A thin (100)-oriented layer of PdZrSb2 (roughly 8 angstroms thick, using the ordered phase's crystallographic axes) was studied in rVV10, where its work function equals 4.5 eV.
The (10-11) surface of Co4Pd (space group R-3m) (8.8 Å film) was studied in DFT-r2SCAN, where its work function equals 4.6 eV.
The (10-10) surface of Zr6GeSb2 (space group P-62m) (19.5 Å film) was studied in r²SCAN+SOC, where its work function equals 3.8 eV.
The (110) facet of tetragonal Y2ZnIn (space group P4/mmm, #123) (5.1-Å-thick slab) was studied in r²SCAN+SOC, where its work function equals 3.5 eV.
The (100) facet of tetragonal Heusler Rh2CoSb (3.9-Å-thick slab) was studied in DFT-PBEsol, where its work function equals 4.6 eV.
The (010) surface of NbW (space group Cmmm) (11.3 Å film) was studied in rMS-RPBEl, where its work function equals 4.5 eV.
Within DFT-r2SCAN, the (11-20) facet of trigonal PtSbSe (space group P3m1, #156) (11.7-Å-thick slab) is found to have a work function of 5.0 eV.
The (11-20) facet of hexagonal Fe2Co (space group P-6m2, #187) (3.6-Å-thick slab) was studied in DFT-HSE06 (remark: doubtful: the cells may differ in a second way, such as a distortion that only some of them made, so their differences needn't come from the stated change), where its work function equals 3.5 eV.
Within TASK, a (100) film of WMo (about 8 Å thick) is found to have a work function of 3.4 eV.
The (11-20) surface of NiCu2Al (space group R3m) (5.2 Å film) was studied in DFT-PBEsol, where its work function equals 4.3 eV.
The (10-10) facet of hexagonal CaCu2Ge (space group P6_3/mmc, #194) (10.7-Å-thick slab) was studied in HSEsol, where its work function equals 3.3 eV.
The (010) facet of monoclinic Cu2InSeS2 (space group Cc, #9) (17.4-Å-thick slab) was studied in MVS, where its work function equals 5.8 eV.
Within DFT-r2SCAN, the (11-20) facet of trigonal Ag5Al (space group P-3m1, #164) (8.7-Å-thick slab) is found to have a work function of 4.2 eV.
The (10-10) facet of hexagonal ScPd6Sn2 (space group P-62m, #189) (19.4-Å-thick slab) was studied in DFT-r2SCAN, where its work function equals 4.7 eV.
The (100) facet of tetragonal ZrNb2N (space group P4/nmm, #129) (8.2-Å-thick slab) was studied in MS0, where its work function equals 3.3 eV.
Within r²SCAN+rVV10, the (110) facet of tetragonal La4PdAg3 (space group P4/mmm, #123) (10.6-Å-thick slab) is found to have a work function of 2.9 eV.
Within DFT (LDA), the (001) surface of ScCr2Te4 (space group C2/m) (6.1 Å film) (remark: doubtful) is found to have a work function of 5.1 eV.
Within rVV10, an isolated sheet of orthorhombic NbMoSe3Te (space group Pmn2_1, #31) (1L) (remark: doubtful) is found to have a work function of 5.5 eV.
The (110) facet of cubic MgPtNiAl (space group F-43m, #216) (17.0-Å-thick slab) was studied in HSE03, where its work function equals 4.4 eV.
The (001) facet of orthorhombic mercury selenide (space group Pmmn, #59) (12.8-Å-thick slab) was studied in GAM, where its work function equals 4.6 eV.
Within DFT-r2SCAN, the (010) facet of orthorhombic TiWB2 (space group Pmc2_1, #26) (13.4-Å-thick slab) is found to have a work function of 4.5 eV.
The (100) facet of tetragonal NiNbGe2 (space group P4/nmm, #129) (11.0-Å-thick slab) was studied in HSE12s (remark: doubtful), where its work function equals 4.5 eV.
The (100) facet of orthorhombic Ni5In (space group Cmmm, #65) (3.6-Å-thick slab) was studied in DFT-r2SCAN (remark: doubtful), where its work function equals 4.6 eV.
Within DFT-r2SCAN, the (110) facet of B2 YAl (12.6-Å-thick slab) is found to have a work function of 3.5 eV.